With DFT-r2SCAN, we obtain for a-Zr<sub>0.73</sub>W<sub>0.27</sub> (remark: a learned potential made the glass) a Kubo-Greenwood resistivity at 300 K of 142 μΩ cm.